Simulation summary

According to PET-MAD (on structures that it relaxed, not DFT), the (110) surface of NiZnSb in F-43m has a dissociative adsorption barrier of gas-phase NH3 (MLIP, on MLIP-relaxed structures) of 0.34 eV and a NH3 dissociation barrier from the adsorbed state, with energies and relaxed structures from a machine-learned interatomic potential of 1.17 eV. At the PET-MAD (on structures that it relaxed, not DFT) level, the (111) surface of NaAg2 in Fd-3m shows a dissociative adsorption barrier of gas-phase NH3 (MLIP, on MLIP-relaxed structures) of 0.69 eV and a NH3 dissociation barrier from the adsorbed state, with energies and relaxed structures from a machine-learned interatomic potential of 1.26 eV.